With PET-OMat-S (machine-learned potential), we obtain for NiAgCuAl (F-43m, no. 216) a formation energy of -0.07 eV atom⁻¹.
Calculations on ZrWSi4 (C2/m, no. 12) with LDA yield a formation energy of -0.45 eV atom⁻¹.
Calculations on NaCrV2O7 (P2/c, no. 13) with PBE+U yield a net magnetization of 0.27 Bohr magnetons per atom.
Calculations on Sr2HfMoN4 (C2/m, no. 12) with SevenNet-l3i5 (machine-learned potential) yield a lowest zone-center optical phonon frequency (negative if imaginary) of -165.2 1/cm.
Calculations on RbCdSb (P4/nmm, no. 129) (biaxial ε∥ = +2.4%, (001) plane) with optB88-vdW yield a mean atomic volume of 35.3 Å3/atom.
With PBE, we obtain for YHF (F-43m, no. 216) (P = 8 GPa) a unit cell dimension a of 5.274 Å, a calculated density of 4.933 g/cm^3, a mean nearest-neighbour (NN) spacing of 2.284 Å, a shortest center-to-vertex distance in the F coordination polyhedron of 2.284 Å, a maximum distance from F to its first-shell neighbors of 2.284 Å and a relative volume variation of -7.301 %.
Calculations on a two-dimensional (2D) nanosheet of GeP (germanium monophosphide) (biaxially strained in plane by -1.2%) with PBEsol (remark: doubtful) yield a hole effective mass (harmonic mean over directions) of 0.338 m₀.
With LDA, we obtain for Sn5SiC6 (P31m, no. 157) a theoretical bandgap of 1.86 eV.